Computed values

Within PBEsol, F6NaRh in R-3, no. 148 (under biaxial strain of -0.5% in the (0001) plane) is found to have a magnetic moment of 0.25 μB/atom.
HfO4V in I-4m2, no. 119 was studied in LDA, where its magnetic moment equals 0.16 μB/atom.
C6CrNb2Ta3 in P3m1, no. 156 (-1.5% strain applied along the [1-100] axis) was studied in optB86b-vdW, where its magnetic moment equals 0.13 μB/atom.
Mn2NiPdPt2 in P4mm, no. 99 was studied in PBEsol, where its magnetic moment equals 1.29 μB/atom.